When the orthorhombic PbSnS2(010) surface (space group Amm2) (d_slab = 8.1 Å) is calculated with HSE06@PBE, the electron affinity χ is 3.8 eV. We ran DFT (LDA) on monoclinic In2Ga4PSb3As2 (space group Pm) and found that its formation energy per atom is -0.2 eV atom⁻¹.